Computed values

Q: What does rev-vdW-DF2 give for H12CuSnN2O6 (P-1)?
A: The calculated E_g is 0.70 eV.

Q: What does GW (G0W0@PBE) give for 2H-SiC (P63mc) (started as wurtzite)?
A: The calculated E_g is 3.15 eV.
In experiments on it, the band gap is 3.2 eV (2H).

Q: What does TASK give for GeHfO3 (Pm-3m)?
A: The calculated E_g is 2.30 eV.

Task: estimate the optB88-vdW result for C1 Ge2 Sn3 (P3m1, #156) ((0001) in-plane biaxial strain of -1.2%).
Answer: calculated E_g 0.00 eV

Task: estimate the PBE+D3(BJ)+SOC result for ordered Na0.5Li0.5Cl (R-3m, #166).
Answer: calculated E_g 5.40 eV

Q: What does DFT-r2SCAN give for C3 Ge4 Si7 (Imm2, #44)?
A: The calculated E_g is 0.00 eV.

Q: What does HSE06@PBE give for Zn3STe2 (C222) (-1.2% biaxial strain in the (001) plane)?
A: The calculated E_g is 2.00 eV.

Task: estimate the r²SCANh result for ordered Zr0.5Hf0.5O2 (P2_1, #4).
Answer: calculated E_g 5.12 eV